{"compound": "WMoTe4", "space_group": "C2/m", "system": "sheet, 1 layer", "method": "HSE06@PBE", "calculated smallest direct gap [eV]": 1.603}
{"compound": "ordered Ge₀.₅Si₀.₅O₂", "space_group": "#113", "system": "(100) surface plane, film 4.3 angstroms in thickness", "method": "HSE06@PBE", "calculated smallest direct gap [eV]": 5.044}
{"compound": "AlN", "system": "(110)-oriented film, approximately 11 Å thick, with Sc on the outermost Al sites", "method": "HSE06", "calculated smallest direct gap [eV]": 2.535}
{"compound": "ordered In₀.₅Al₀.₅Sb", "space_group": "#156", "method": "LDA", "remark": "doubtful: the gap is so narrow that the bands may be crossed or inverted", "calculated smallest direct gap [eV]": 0.123}
{"compound": "ordered PtS₀.₅Se₁.₅", "space_group": "#10", "system": "ultrathin sheet, layer number N = 1", "method": "PBE+D3(BJ)", "calculated smallest direct gap [eV]": 0.751}
{"compound": "anti-Ruddlesden–Popper As₂Ca₄O", "system": "(100) surface plane, film 4.5 angstroms in thickness", "method": "WC", "calculated smallest direct gap [eV]": 1.665}
{"compound": "Bi₅SbTe₉", "space_group": "#8", "method": "r²SCAN+D3(BJ)", "calculated smallest direct gap [eV]": 0.408}
{"compound": "B1 MgO", "system": "(110) surface plane, film 4.5 angstroms in thickness", "measured": "bulk MgO (Fm-3m): band gap 7.8 eV (direct)", "method": "PBE0@PBE", "calculated smallest direct gap [eV]": 3.602}